Computed values

| Compound | Symmetry | Theory | Remark | Mixing energy relative to Cd2SeTe and Cd2SeS in the P3m1 structure [meV per atom] |
|---|---|---|---|---|
| Cd6Se3Te2S | #157 | rSCAN | doubtful: it includes the strain energy of another functional's geometry | -3.667 |